First-principles data

We ran r²SCAN on CaCoGe (P4/nmm, no. 129) (at p = 3 GPa) and found that its lattice constant a is 3.999 Å, its cell length c is 6.707 Å, its ρ_calc is 5.316 g/cm^3, its ⟨dNN⟩ is 2.560 Å, its shortest Ge nearest-neighbour distance is 2.365 Å and its largest Ge–ligand distance in the first coordination shell is 2.365 Å.

We ran r²SCAN on CrV3 (P4/nmm) (remark: without LO-TO splitting) and found that its highest-frequency Γ mode without LO–TO splitting is 321 cm⁻¹.

We ran r²SCAN on Ru₂Ni₆Si₃Ge (Pm, no. 6) ((100) plane strained biaxially by +0.5%) and found that its lattice constant a is 5.541 Å, its lattice parameter b is 3.631 Å, its cell length c is 6.990 Å, its ρ_calc is 8.399 g/cm^3, its ⟨dNN⟩ is 2.302 Å and its shortest Si nearest-neighbour distance is 2.237 Å.

When As₄SeO₇ (P1̄, no. 2) is calculated with r2SCAN+D3(BJ), the hole effective mass (harmonic mean over directions) is 1.694 m₀.